First-principles data

gaseous GaCl2(OH2), name: aquadichlorogallium
functional: CCSD(T)//ωB97X-D3(BJ)
remark: not checked against measurements
ionization energy without geometry relaxation: 8.55 eV
ionization energy (adiabatic): 6.93 eV
vertical electron affinity: 1.84 eV
adiabatic electron affinity (anion is a weakly bound complex of fragments): 2.99 eV
VDE of the anionic complex of weakly interacting fragments: 4.23 eV